Task: estimate the r²SCAN result for a (100)-oriented surface of La<sub>3</sub>B<sub>2</sub>N<sub>4</sub> [Immm] (La<sub>3</sub>B<sub>2</sub>N<sub>4</sub> termination above La<sub>3</sub>B<sub>2</sub>N<sub>4</sub>).
Answer: outer atoms move out from slab middle (B) 0.07 Å and outer atoms move out from slab middle (N) -0.13 Å

Task: estimate the r²SCAN result for the (110) surface of Co8RuS8 [Fm-3m] (ending in half a plane of Co4S4 over Co4RuS4 and Co4S4).
Answer: outer atoms move out from slab middle (Co) -0.03 Å and outer atoms move out from slab middle (S) 0.07 Å

Task: estimate the r²SCAN result for a (001)-oriented surface of Mg<sub>5</sub>CrRh<sub>6</sub> [Immm] (Mg<sub>2</sub>Rh<sub>2</sub> termination above MgCrRh<sub>2</sub>).
Answer: outer atoms move out from slab middle (Rh) -0.15 Å

Task: estimate the r²SCAN+rVV10 result for a (011)-oriented surface of BaSnS<sub>3</sub> [Pnma] (Ba termination above S).
Answer: outer atoms move out from slab middle (Ba) 0.10 Å

Q: What does r²SCAN+U give for a (111)-oriented surface of NiMnIn<sub>2</sub>O<sub>6</sub> [P2<sub>1</sub>/c] (3 O termination above O)?
A: The outer atoms move out from slab middle (O) is -0.09 Å.

Q: What does r²SCAN give for the (100) surface of FeCoSn2 [P2/m] (ending in half a plane of FeCo over 3 Sn)?
A: The outer atoms move out from slab middle (Fe) is -0.20 Å and the outer atoms move out from slab middle (Co) is -0.30 Å.

Q: What does r²SCAN+U give for a (121)-oriented surface of DyFeO<sub>3</sub> orthoferrite (O termination above 2 O, O and O)?
A: The outer atoms move out from slab middle (O) is -0.13 Å.

Task: estimate the r²SCAN result for a (40-1)-oriented surface of Pr<sub>2</sub>Ta<sub>2</sub>O<sub>7</sub>Cl<sub>2</sub> [C2/m] (Cl termination above O).
Answer: outer atoms move out from slab middle (Cl) 0.23 Å

Task: estimate the r²SCAN result for the (101) surface of η-Ta2N3 [Pnma] (ending in N over N and N).
Answer: outer atoms move out from slab middle (N) -0.20 Å

Task: estimate the r²SCAN result for a (110)-oriented surface of PdAu<sub>4</sub> [C2/m] (Au termination above Au and Pd).
Answer: outer atoms move out from slab middle (Au) -0.18 Å

Task: estimate the r²SCAN result for a (111)-oriented surface of antiperovskite Sc<sub>3</sub>InN [Pm-3m] (a half layer of N termination above Sc<sub>3</sub>In).
Answer: outer atoms move out from slab middle (N) -0.41 Å

Q: What does r²SCAN give for the (110) surface of Y2Au2In [P4/mbm] (ending in half a plane of In over Y)?
A: The outer atoms move out from slab middle (In) is -0.19 Å.

Task: estimate the r²SCAN result for a (110)-oriented surface of YCr<sub>4</sub>Al<sub>8</sub> [I4/mmm] (a half layer of Cr termination above 2 Al).
Answer: outer atoms move out from slab middle (Cr) -0.11 Å

Q: What does r²SCAN+rVV10 give for a (10-1)-oriented surface of La<sub>3</sub>BiAsO [P2<sub>1</sub>/m] (Bi termination above 2 La)?
A: The outer atoms move out from slab middle (Bi) is -0.12 Å.

Task: estimate the r²SCAN+rVV10 result for a (010)-oriented surface of Ba<sub>5</sub>P<sub>4</sub> [Pnma] (P termination above 2 Ba).
Answer: outer atoms move out from slab middle (P) -0.20 Å

Q: What does r²SCAN give for a (11-3)-oriented surface of double perovskite La<sub>2</sub>MgIrO<sub>6</sub> (O termination above 3 O)?
A: The outer atoms move out from slab middle (O) is -0.21 Å.